crystal & space group & system & method & result \\
\hline
Sr$_6$TeSe$_3$S$_2$ & C2/m, No. 12 & at 600 K & r2SCAN+rVV10 & force from third-order IFCs as % of that from second-order IFCs at classical thermal displacements 26; Γ$_{4ph}$ as a percentage of Γ$_{total}$ for heat-carrying phonons 14; tunnelling contribution as a percentage of thermal conductivity 11 \\
RbAl(SO$_4$)$_2$ & P-3m1, No. 164 & - & r2SCAN meta-GGA & computed electronic band gap 6.49 eV \\